## Ca<sub>3</sub>Mg<sub>2</sub>Ni<sub>7</sub> (space group R-3m)
r2SCAN results
resistivity times mean free path along worst axis: 24.1 ×10⁻¹⁶ Ω m²

## V<sub>2</sub>MnRh<sub>3</sub> (space group Cmmm)
r2SCAN results
resistivity times mean free path along worst axis: 16.5 ×10⁻¹⁶ Ω m²
spin polarisation of current: -13 %